First-principles data

According to r2SCAN, Fe substituting for La in hexagonal La₂O₃ has a Bader charge of the Fe atom in charge state -3 of 0.41 e. At the r2SCAN + T-matrix and Boltzmann transport level, an Al interstitial defect in cubic BN (F-43m) (charge +1, no free-carrier scattering, 1e20 defects/cm³) (remark: this method missed its lab check on dopants that give free carriers; the defect's scattering is probably a little low) shows an average inverse relaxation time for phonon-defect scattering at 3 THz (force-constant change ΔK only) of 4.4 ns⁻¹, an average inverse relaxation time for phonon-defect scattering at 4 THz (force-constant change ΔK only) of 24 ns⁻¹, an average inverse relaxation time for phonon-defect scattering at 6 THz (force-constant change ΔK only) of 480 ns⁻¹, an average inverse relaxation time for phonon-defect scattering at 8 THz (force-constant change ΔK only) of 290 ns⁻¹, an average inverse relaxation time for phonon-defect scattering at 12 THz (force-constant change ΔK only) of 160 ns⁻¹ and an average inverse relaxation time for phonon-defect scattering at 16 THz (force-constant change ΔK only) of 210 ns⁻¹. According to collision-limit rate theory on r2SCAN-D4//ωB97X-D3(BJ), Ta(CH₃O)₅ + Al(CH₃)₃ → Ta(CH₃O)₄(CH₃) + Al(CH₃O)(CH₃)₂ (gas-phase ligand exchange) (remark: not checked against measurements; no saddle was found, and the real rate may be far lower; the pair may be trapped as a complex) has a common logarithm of an upper bound on the second-order rate coefficient in cm³ molecule⁻¹ s⁻¹ at 100 °C in the infinite-pressure limit of -9.7, a common logarithm of an upper bound on the second-order rate coefficient in cm³ molecule⁻¹ s⁻¹ at 200 °C in the infinite-pressure limit of -9.6, a common logarithm of an upper bound on the second-order rate coefficient in cm³ molecule⁻¹ s⁻¹ at 300 °C in the infinite-pressure limit of -9.6 and a common logarithm of an upper bound on the second-order rate coefficient in cm³ molecule⁻¹ s⁻¹ at 400 °C in the infinite-pressure limit of -9.5. At the HSE06-D3(BJ)//r2SCAN+rVV10 level, the etch step (*N)2(*NH)SiF + HF(g) + HF(g) → (*N)(*NH)SiF2 + *NH + HF(g) (HF breaking the Si-N back bond (to *N), with a second HF as the proton's relay) on (0001) surface of β-Si₃N₄ terminated by F (6.0 nm⁻²) and NH (6.0 nm⁻²) (1.50 nm² cell) (remark: one edge is a state of the slab's back) shows a theoretical pre-reaction bandgap of the thin slab with surface states of 5.01 eV, an E_HOMO − E_vac of the slab before reaction of -6.91 eV and a vacuum-aligned LUMO level of the starting slab of -1.90 eV. According to RPBE, Ni solute substituting for Fe at the edge dislocation with Burgers vector 1/2⟨111⟩ in cubic Fe (Im-3m) (Burgers vector 1/2⟨111⟩, line along ⟨112⟩, glide plane (110), one defect per 7.0 Å of line) (remark: functionals differ widely in iron) has a Hirshfeld moment on the Ni atom at the dislocation core of 0.81 Bohr magnetons. At the r2SCAN level, polar Pca2₁ HfO₂ with cation-site fractions of 3.12% Ba and 6.25% Ta (stress-free, one quasi-random Hf29Ta2BaO64 cell, single domain, axis 1 the long one and 3 along the polarization as counted from fluorite) (remark: not checked against measurements) shows an elastic constant C44 of 91 GPa, an elastic constant C55 of 86 GPa and an elastic constant C66 of 126 GPa. According to RPBE ΔSCF on r2SCAN+rVV10 geometries, a Cl atom (bonded to 3 Ta of the surface) of the adsorbed product of the step TaCl5 → TaCl4* + Cl* on clean (110) surface of tantalum (coverage 0.81 per nm²) (remark: not checked against measurements; the product may have lower forms) has a ΔE_B(Cl 2p3/2) + Φ(adsorbate-free surface), relative to the average over 5 Cl bonded to Ta in gaseous TaCl₅ of -1.37 eV. According to r2SCAN+rVV10, parallel-stacked CdCl₂ on top of HfSe₂ with AbC CaB stacking (sites lettered from the bottom, anions in capitals, strained to a common lattice) (remark: not checked against measurements) has a ΔE relative to AbC AbC stacking of 64.47 meV per unit cell, a spacing of the atomic planes bounding the van der Waals gap of 3.717 Å and a Δφ (electrostatic potential in vacuum, above minus below) of 63.8 mV. At the PBEsol on HSE06 geometries level, Te substituting for O in baddeleyite-type HfO₂ (charge +1, spin 1/2, on the O site with 3 Hf at a mean 2.08 Å, about C1 symmetry, nucleus: Hf with 6 O at 2.02 to 2.29 Å and 1 Te at 2.68 Å, 2.68 Å from the atom with the most spin) (remark: this charge is never the stable one) shows an atomic spin population (Voronoi partitioning) of 0.098 electrons. According to r2SCAN+rVV10, Ti_1 on Nb(100) (remark: the program warned about an electronic state; functionals disagree on its spin) has a distance to the closest Nb atom at the transition state for the easiest surface hop of 2.54 Å, a height above the topmost atom of the clean surface at the saddle point of the lowest-barrier hop of 1.33 Å, a Bader partial charge at the lowest-barrier hop's transition state of 0.40 e and a magnitude of the adatom's Hirshfeld magnetic moment (spin only) at the easiest hop's transition state of 0.80 Bohr magnetons. At the r2SCAN level, Sr/Sn co-substituted wurtzite GaN with cation-site fractions of 8.33% Sr and 8.33% Sn (stress-free, one quasi-random Ga40Sr4Sn4N48 cell) (remark: not checked against measurements) shows an open-circuit longitudinal sound velocity along the c axis of 7.24 km/s. At the rev-vdW-DF2 level, an adsorbed Sn3 cluster on the basal plane of monolayer 1T-SnS₂ (lowest form found, unreacted with the surface) (remark: the same calculation in r2SCAN+rVV10 missed its lab check; the program warned about an electronic state) shows an E_b/n relative to isolated gas-phase atoms (positive = bound) of 2.84 eV. At the r2SCAN molecular dynamics level, one impact of a neutral 15 eV Ar atom on initially bare Si(100), with buckled dimers (p(2×2)), after adding 13.5 F per nm² (incident along the normal, aimed at a point 0.1 Å from the middle of the widest gap between the top atoms, on a line that passes 1.44 Å from F 0.5 Å below the top and 0.89 Å from Si 3.5 Å below the top, slab at 0 K, depths below the host's highest atom, negative above it) (remark: one trajectory, not a mean) shows a projectile depth after 289.8 fs of -3.24 Å. At the r2SCAN level, an In atom (bonded to 4 O and 1 H; to 5 O without the defect; 2.02 Å from the defect) at an O vacancy holding two H (charge +2; as one H on metal and a hydroxyl; the missing O was bonded to 2 In and 1 Ga; nearest metals Ga at 1.7 Å, In at 2.3 Å, In at 2.9 Å, In at 3.3 Å and Zn at 3.4 Å) in amorphous indium gallium zinc oxide with an atomic ratio of In:Ga:Zn = 3:1:1 (remark: such values missed their lab check, which had only other elements; a learned potential made the glass; includes a lasting rearrangement of the glass) shows a ¹¹⁵In NMR quadrupolar coupling parameter C_Q of -314 MHz and a quadrupolar asymmetry parameter η_Q of 0.72. According to r2SCAN+rVV10, the reaction H2(g) + Cl* → H* + HCl(g) (exchange with a surface group; the molecule's H atom bonds to the surface group's Cl atom, and the rest of the molecule stays on the surface) at a surface In atom on otherwise adsorbate-free InSb(110) surface (a neighbouring Sb bears H, 1.80 nm² cell) has a ZPE correction to the activation barrier, relative to the adsorbed state of 0.01 eV, a zero-point vibrational contribution to the energy of the activated complex, relative to the separated reactants of 0.08 eV, a zero-point energy correction to the adsorption energy before reaction of 0.06 eV and a zero-point vibrational energy (ZPVE) correction to the reaction energy between separated reactants and separated products of 0.04 eV. According to HSE06 on r2SCAN+rVV10 geometries, non-polar orthorhombic (Pbcn) HfO2 with La on 6.25% of the cation sites and compensating vacancies on 1.56% of the O sites (clamped to the polar phase's (111) plane at +1% biaxial strain, in its own lowest orientation, one quasi-random Hf30La2O63 cell) (remark: not checked against measurements) has a theoretical E_g (counting any defect levels) of 5.06 eV. According to BEEF-vdW on rev-vdW-DF2 geometries, an ordered monolayer of the amine C4H11N (R-NH2 → RNH2*, R = butyl) on adsorbate-free MgO(100) (remark: not checked against measurements; a small difference, which magnifies errors) has a grafting energy per additional molecule between grafting densities of 3.25 and 3.79 nm⁻² (negative = favourable) of 0.1 eV and a grafting energy per additional molecule between grafting densities of 3.79 and 4.55 nm⁻² (negative = favourable) of -1.2 eV. At the HSE06 on r2SCAN+rVV10 geometries level, Si-substituted wurtzite AlN (cation-site fraction 6.25%) with compensating cation vacancies (cation-site fraction 2.08%) ((0001) film at 0% biaxial strain, one quasi-random Al44Si3N48 cell, lowest unconstrained path found for polarization reversal in 48 formula units) shows a theoretical E_g (at the transition state) of 4.16 eV. At the rev-vdW-DF2 level, WBr₅(ads) → WBr₄(ads) + Br(ads) on tetragonal WSi₂(112) (Si termination, Br precoverage 5.6 nm⁻²) (1.24 nm² cell) (remark: the layer has a lower arrangement that the search missed; the surface itself rearranges; the layer rearranges into a lower form than its reference) shows a r(W···Br) of the scissile bond in the transition structure of 3.02 Å, a ν‡ (magnitude of the imaginary frequency, fixed slab) of 47 cm^-1, a Q_ads^TS (Bader, net) of -1.31 e and a ZPVE correction to the forward barrier height of 0.00 eV. At the transition-state theory on PBEsol with r2SCAN+rVV10's prefactor level, a single Pt atom adsorbed at an A-type, square-microfaceted step of Cu(111) (remark: the same calculation in r2SCAN+rVV10 missed its lab check on barriers; the adatom is metastable, as it's lower once it enters or rearranges the surface) shows a step-down hop rate per path at 25 °C of 5.8e-07 s⁻¹, a step-down hop rate per path at 100 °C of 0.0029 s⁻¹, a step-down hop rate per path at 250 °C of 49 s⁻¹ and a step-down hop rate per path at 400 °C of 11000 s⁻¹. According to r2SCAN+rVV10, the reaction 1/2 F2(g) → F(surface) on initially bare Ag(100), after adsorbing 24.1 F per nm² (1.33 nm² cell) (remark: this method missed its lab check; a rebuilt layer, which a real surface needn't reach) has an avg. reaction energy, zero to current coverage of -2.64 eV and a coverage-averaged reaction energy, 18.1 nm⁻² → this coverage of -2.58 eV. At the r2SCAN level, a pair made of P substituting for Se and N substituting for Se in 2H-WSe₂ (P6₃/mmc) (2H polytype, at the measured lattice, charge 0, C1 symmetry, local vibrational mode: the highest of 7) shows a proportion of the vibrational mode's kinetic energy localised on the nitrogen of the defect of 0.97 and an inclination to the c axis of the motion of the nitrogen atom in the defect of 82 degrees. At the rev-vdW-DF2//r2SCAN+rVV10 level, the etch step (*Ge)GeI3 → *GeI + GeI2(g) (GeI2 leaving; once the site has reacted with 2 HI) on Ge(111), with one H on each top Ge atom (1.25 nm² cell) (remark: r2SCAN+rVV10 missed its lab check on barriers; the saddle may be that of another motion) shows an E_act of 0.41 eV, a reverse activation energy from an intermediate of 0.41 eV and an overall energy barrier, desorption included (largest energy rise from any state to any later state) of 0.63 eV. At the PBEsol level, rutile-type TiO₂ with 1 Ce substituted for Ti per 16 formula units (stress-free, space group Cm, the ideal rutile cell's axes a ≤ b) (remark: the same calculation in PBEsol on the r2SCAN+rVV10 structure missed its lab check; the rutile cell can't hold a distortion that may lower it; its symmetry isn't settled) shows an optical dielectric constant along the a axis of 7.16, a high-frequency relative permittivity ε_∞ in the b direction of 7.16 and a high-frequency dielectric constant along c of 8.29. At the r2SCAN ΔSCF on r2SCAN+rVV10 geometries level, a C atom (bonded to 3 C and Sr; one of 10 alike) of intact adsorbed Sr(C5Me5)2 on α-cristobalite SiO2(101) with 4.9 single silanols per nm² (coverage 0.61 per nm²) (remark: its lab check passed, but had no case like this; at best metastable, as a reacted form is lower) shows a binding energy E_b of the carbon 1s level with respect to the vacuum level of the surface without adsorbates (calibrated to one measured line) of 288.11 eV. At the rev-vdW-DF2 level, the reaction Ti(N(CH3)2)2Cl2* → Ti(CH3NCH2)(N(CH3)2)Cl2* + H* on Si-terminated C54-TiSi2(111) precovered with 8.8 Si per nm² (1.36 nm² cell) (remark: this method missed its lab check on clean surfaces' barriers; it binds differently on the clean surface) shows a ΔΔE_TS (covered − clean, each vs. gas phase) of 0.61 eV. According to HSE06, interstitial H in InAlP2 (P-4m2) has a shortest H–P bond length, q = +1 of 1.44 Å and a shortest H–Al bond length, q = -1 of 1.85 Å. According to LAK on r2SCAN geometries, an O atom (bonded to 2 In and 1 Zn; 3.76 Å from the defect) at an O vacancy (charge 0; the missing O was bonded to 2 In and 1 Ga; nearest metals Ga at 1.5 Å, In at 1.6 Å, In at 2.3 Å, In at 3.2 Å and In at 3.5 Å) in amorphous indium gallium zinc oxide with an atomic ratio of In:Ga:Zn = 10:1:1 (remark: such values missed their lab check; a learned potential made the glass) has a ¹⁷O quadrupolar coupling constant C_Q of 3.61 MHz. At the RPBE + harmonic transition-state theory on rescaled rev-vdW-DF2 geometries and vibrations level, P migration toward the Si-terminated (011) face of IrSi from below (axes b < a < c, 1.3 P atoms/nm², from its most stable site 2.15 to 4.3 Å deep to that up to 2.15 Å deep) (remark: not checked against measurements; a whole plane shifted sideways, so it may depend on the slab's size; the saddle leads to a state with a displaced host atom) shows a log₁₀(k/s⁻¹) at 200 °C of 3.7, a log₁₀(k/s⁻¹) at 300 °C of 5.3 and a log₁₀(k/s⁻¹) at 400 °C of 6.5. At the HSE06 on r2SCAN geometries level, a Ga atom (bonded to 4 O; 1.92 Å from the defect) at an O vacancy (charge +2; the missing O was bonded to 1 Ga and 2 Zn; nearest metals Zn at 1.8 Å, Ga at 1.9 Å, Zn at 2.2 Å, Ga at 3.1 Å and Zn at 3.4 Å) in a-GaZnO (Ga:Zn = 1:2) (remark: such values missed their lab check; a learned potential made the glass; includes a lasting rearrangement of the glass) shows a ⁷¹Ga C_Q of -31.1 MHz. At the r2SCAN with semicore states level, a Zn atom (bonded to 4 O at 1.89 to 2.14 Å) in amorphous In-Ga-Zn oxide (In:Ga:Zn = 2:3:1) (defect-free, quenched sample 8) (remark: such values missed their lab check; a learned potential made the glass) shows a ⁶⁷Zn quadrupole coupling constant (C_Q) of 27.0 MHz. According to HISS, F interstitial in amorphous Ga-Zn-O (Ga:Zn = 1:1) (at a site where it rests at charge -1 as a fluoride ion, with F bonded to Ga at 1.88 Å, Zn at 2.14 Å, Fermi level at the conduction band minimum, against ½F2) (remark: a learned potential made the glass; not checked against measurements; one site in one model) has an E_f (q = -1) of -4.18 eV.